We ran PET-OMAD-S (machine-learned potential) on the tungsten germanide WGe2 in I4/mmm, #139 and found that its formation energy is -0.03 eV per atom.
We ran PBEsol on the (11-20) surface of Mg2Pb2SnS5 in R-3m (5.9 Å film) and found that its surface energy is 0.62 J/m².
When a (0001)-oriented surface of titanium germanide TiGe2 in P6_222, #180 (11.3 Å thick film) is calculated with rVV10, the calculated band gap is 0.00 eV. When bulk TiGe2 (Fddd) is measured, the band gap is 0 eV (metallic, no gap).
When intermetallic YGa3 in R-3m, #166 is calculated with r²SCAN, the lattice constant a is 6.246 Å and the lattice constant c is 20.36 Å.
When a (101)-oriented surface of gadolinium cobalt boride GdCo2B2 in I4/mmm, #139 (9.9 Å thick film) is calculated with PBEsol+U, the density of states within about 0.2 eV of the Fermi level is 0.491 states/eV per atom, the spin polarisation near the Fermi level is 14.95 % and the largest spin moment on one atom is 6.940 μB.
When Cl4 Ge1 Mn1 in C2/m, #12 is calculated with PBEsol+SOC, the largest spin moment on one atom is 4.424 μB and the largest orbital moment on one atom, in size is 0.003 μB.
We ran PBEsol+SOC on iridium at the tungsten position in tungsten oxide WO3 in P4/nmm, #129 (sublattice concentration 1/8) (remark: doubtful: the moment doesn't fit the electron count, so bands are partly filled on this k-mesh) and found that its net spin moment of the cell is 1.451 μB, its largest spin moment on one atom is 0.536 μB and its largest orbital moment on one atom, in size is 0.180 μB.
When a (001)-oriented surface of intermetallic AuSn in Pnma, #62 (5.6 Å thick film) is calculated with PBEsol, the mean distance to the nearest neighbour is 2.801 Å, the distance between the film's outermost nuclei is 2.884 Å and the shortest distance between two atoms is 2.801 Å.
We ran r2SCAN+rVV10 on ruthenium at the iron position in L12 Ni3Fe (sublattice concentration 1/8) and found that its density of states within about 0.4 eV of the Fermi level is 0.647 states/eV per atom, its spin polarisation near the Fermi level is -55.43 %, its net spin moment of the cell is 41.59 μB and its largest spin moment on one atom is 3.234 μB.
When a (311)-oriented surface of Cu3Au-type VPt3 (7.0 Å thick film) is calculated with PET-OMat-S (machine-learned potential), the surface energy is 1.99 J/m².
We ran rev-vdW-DF2 on Bi3 Sb1 Se2 Te4 in Pm, #6 and found that its formation energy is -0.27 eV per atom.
We ran LDA on the barium tin germanide Ba2SnGe in Amm2, #38 (remark: without LO-TO splitting) and found that its highest zone-center phonon is 170 cm⁻¹.
When a (010)-oriented surface of intermetallic Co2PtNi3 in Amm2, #38 (3.9 Å thick film) is calculated with r²SCAN, the magnetic moment is 1.18 μB per atom.
We ran PBEsol on a (100)-oriented surface of intermetallic SrCu4Ga4 in I4/m, #87 (8.3 Å thick film) and found that its work function is 4.21 eV.
When a neutral rhodium antisite on the cobalt site in intermetallic RhCoZnGa in F-43m, #216 (32 atoms per supercell) is calculated with SOGGA11, the density of states within about 0.4 eV of the Fermi level is 0.682 states/eV per atom.
We ran r²SCAN on intermetallic Pd2CuSn4 in C2/m, #12 and found that its lattice constant c is 9.429 Å, its density is 8.580 g/cm³, its mean distance to the nearest neighbour is 2.668 Å and its mean distance from Pd to its 8 nearest neighbours is 2.751 Å.